Calculated properties

When a sheet of TiSn2TaS8 (space group P2/m) (3-layer slab) is calculated with HSE06+D3(BJ), the computed energy gap is 0.00 eV.
We ran r2SCAN meta-GGA on ordered CrFe2Al0.75Ga0.25 (space group P-43m) and found that its mean atomic volume is 12.6 Å³ per atom.
When a Sn-on-Bi substitution (Sn_Bi) (site 3 of 3) in ScBi3Sb2Te9 (space group P3m1) (1 in every 9 substituted) is calculated with rVV10, the substitutional energy is 0.01 eV.
We ran DFT (PBEsol) on Pb12S10TeSe (space group C2/m) (remark: doubtful: the gap is so narrow that the bands may be inverted) and found that its CBM effective mass is 0.12 m_0.
When the (100) surface of Y4AsTe3 (space group I4/mmm) (12.0 Å film) is calculated with rev-vdW-DF2 (remark: doubtful: it includes the strain energy of another functional's geometry), the surface formation energy is 0.57 J/m2.
When a Nb-on-Sc substitution (Nb_Sc) (3-fold site) in Sc3C2Sb (space group P63/mmc) (1 in every 18 substituted) is calculated with r2SCAN+D3(BJ)-ATM (remark: doubtful: the cells may differ in a second way, such as a distortion that only some of them made, so their differences needn't come from the stated change), the DOS near E_F (about ±0.4 eV) is 0.318 states/eV per atom.
When a (001)-oriented surface of BaCdS2 (space group Pnma) (6.9 Å thick film) is calculated with HSE06 hybrid DFT, the ionization energy is 6.61 eV.
When Ca4Bi2AsPO12 (space group Cm) is calculated with r2SCAN+D4, the CBM effective mass is 0.89 m_0.
When a Bi-on-Cu substitution (Bi_Cu) in stannite Cu2HgGeS4 (1 in every 8 substituted) is calculated with DFT (PBEsol), the cell parameter a is 5.580 Å, the c-axis length is 10.62 Å, the average distance from the dopant site to its 4 nearest neighbors is 2.695 Å and the relative change in volume per atom is 6.143 %.
When a Ge-on-Al substitution (Ge_Al) (site 1 of 2) in In2GaAl3Sb6 (space group Pmm2) (1 in every 6 substituted) is calculated with DFT (PBEsol) (remark: doubtful), the substitutional energy is 0.91 eV.
We ran DFT (PBEsol) on LaPtGe3 (space group P2/m) and found that its mean atomic volume is 20.6 Å³ per atom.
We ran r2SCAN+SOC on the (010) surface of RhCu5 (space group C2/m) (3.6 Å film) and found that its vacuum work function is 4.83 eV.